Calculated properties

With hybrid DFT (HSE06), we obtain for Mo on Hf's site in HfSiO4 (I41/amd) a distance from the Mo atom to its nearest neighbour, O (charge -1) of 2.10 Å, a displacement of the Mo atom from the lattice site (charge -1) of 0.33 Å, a distance from the Mo atom to its nearest neighbour, O (charge -4) of 2.15 Å and a displacement of the Mo atom from the lattice site (charge -4) of 0.61 Å.